crystal, case, theory, remark, result
interstitial O near the interface of amorphous HfO2 on amorphous InGaZn4O7, "4.3 Å into the amorphous HfO2 from interface 1, bonded to 2 Hf + 1 O at charge +2, bonded to 3 Hf at charge -2", TASK, one site in one model; a metastable level in HSE06; the glass itself may hold the carrier; not converged with the cell's size; the same calculation in HSE06 missed its lab check, (0/-1) charge transition level above the a-InGaZn4O7 VBM 1.51 eV; (-1/-2) charge transition level above the a-InGaZn4O7 VBM 0.66 eV
an O vacancy with added H near the interface of amorphous Al2O3 on amorphous InGaZn4O7, 6.4 Å into the amorphous InGaZn4O7 from interface 1, r2SCAN meta-GGA, one site in one model; one charge is only metastable; the glass itself may hold the carrier; the passivant doesn't stay bonded at the defect; includes a wider rearrangement of the stack; the same calculation in HSE06 missed its lab check, (+3/+2) charge transition level above the a-InGaZn4O7 VBM 1.38 eV